First-principles data

## V3Al in Pm-3n, Sn substituting for Al, 1 in 8
TPSS results
remark: doubtful: it includes the strain energy of another functional's geometry
substitution energy: 0.1 eV

## tantalum carbosulfide, neutral C vacancy in a sheet, supercell of 35 atoms
r2SCAN+SOC results
work function: 5.5 eV

## Co7Ir in Fm-3m
HSE03 results
density of states within about 0.4 eV of the Fermi level: 0.279 states/eV per atom
spin polarisation near the Fermi level: -42.80 %
largest spin moment on one atom: 2.084 μB

## InAsS3Se in P1
r2SCAN meta-GGA results
volume: 27 Å³ per atom

## cubic zirconium mononitride, Pt on the Zr site, 1-in-27 replacement
r2SCAN meta-GGA results
density of states within about 0.4 eV of the Fermi level: 0.281 states/eV per atom

## TiTaW4 in Cmmm
DFT (PBEsol) results
density of states within about 0.4 eV of the Fermi level: 0.696 states/eV per atom

## 4Ha-tantalum diselenide, two-dimensional crystal, 2 ML
r2SCAN+D3(BJ) results
density of states within about 0.2 eV of the Fermi level: 0.775 states/eV per atom

## KLi2Sb, (010) film, about 14 Å thick (on the ordered crystal's own axes)
DFT-LDA results
electron affinity: 2.3 eV

## BiSn2Ag in Cmcm, (001) face, 8.5-Å-thick slab
PET-OMat-S (machine-learned potential) results
surface energy: 0.4 J/m²

## La2Pt3AuAl4 in P-4m2, neutral La interstitial, 40-atom cell, from the pure elements
HSE06 hybrid DFT results
remark: doubtful: it includes the strain energy of another functional's geometry
formation energy: 1.6 eV

## TlFe2S2 in I4/mmm, Ni on the Fe site, 1-in-10 replacement
PET-OMat-S (machine-learned potential) results
substitution energy: 0.2 eV

## 1T-niobium disulphide, Pt on the Nb site, 1-in-9 replacement
DFT-LDA results
remark: doubtful: it includes the strain energy of another functional's geometry
substitution energy: 2.9 eV

## AlIn4P2As3 in Cm
DFT (PBEsol) results
bulk modulus: 63 GPa

## Al2Co3Mo3 in R32, (10-10) face, 6.0-Å-thick slab
HSE06 hybrid DFT results
density of states within about 0.2 eV of the Fermi level: 0.565 states/eV per atom

## V2TiBaO8 in C2/m, neutral Ba vacancy, supercell of 48 atoms
DSH results
calculated widest gap near the Fermi level: 3.111 eV
calculated gap between filled and empty levels: 1.141 eV
net spin moment of the cell: 2 μB
largest spin moment on one atom: 0.407 μB

## Ni3N in P6322, (11-20) surface, 4.5 Å film
PBEsol+DMFT results
largest lasting moment of a d shell in the paramagnet: 0.577 μB
largest instantaneous moment of a d shell: 1.095 μB
mass enhancement of the quasiparticles: 2.613

## Y4SiPTe2 in P2/m, In substituting for Si, 1 in 4
r2SCAN meta-GGA results
lattice constant a: 7.289 Å
lattice constant b: 4.199 Å
lattice constant c: 7.477 Å
mean distance from the doped site to its 6 nearest neighbours: 2.966 Å
change in volume per atom: 1.204 %

## SnSSe, Bi substituting for S in a sheet, 1 in 12
r2SCAN+rVV10 results
net spin moment of the cell: 1 μB
largest spin moment on one atom: 0.336 μB

## MoNb2TaS8 in P1, Sb on the Nb site (site 2 of 2), 1-in-4 replacement
DFT (PBEsol) results
remark: doubtful: it includes the strain energy of another functional's geometry
substitution energy: 5.2 eV

## α-lithia, Sb on the Li site, 1-in-16 replacement
DFT-LDA results
remark: doubtful: it includes the strain energy of another functional's geometry
substitution energy: 6.1 eV

## Zr3PbBa2O9 in C2
r2SCAN meta-GGA results
remark: doubtful
hole mass (harmonic mean over directions): 1.459 m_e

## AlB2-type titanium diboride, Nb on the Ti site, 12.5% Nb-doped
DFT (PBEsol) results
density of states within about 0.4 eV of the Fermi level: 0.172 states/eV per atom

## W2TaS6 in Cm, N on the S site (site 1 of 6), 1-in-30 replacement
HSE06+D3(BJ) results
remark: doubtful: the average over energy may be far from the value at the Fermi level itself, and can even change the other way
density of states within about 0.4 eV of the Fermi level: 0.194 states/eV per atom

## Be16PO15 in Cm
HLE17 results
largest spin moment on one atom: 0.391 μB